Calculated properties

1. Sc5GaN6 (space group C2/m), +3% shear strain between [001] and [010]: DFT-PBE E_strain 3.434 meV atom⁻¹, shear stress τ 3.257 GPa
2. ScIn2AlO6 (space group No. 8), (010) plane strained biaxially by -2%: SevenNet-0+D3(BJ) (machine-learned potential) E_strain 8.093 meV atom⁻¹, direction-averaged in-plane stress σip (positive for tension) -5.506 GPa
3. Ga2TeSe (space group P3m1), -1.6% uniaxial strain along [11-20]: MACE-MPA-0+D3(BJ) (machine-learned potential) E_strain 1.368 meV atom⁻¹, axial stress under uniaxial loading (tensile positive) -1.023 GPa
4. HgGa2S4 (space group Ama2), +1.2% biaxial strain in the (001) plane: DFT-r2SCAN E_strain 0.802 meV atom⁻¹, direction-averaged in-plane stress σip (positive for tension) 0.520 GPa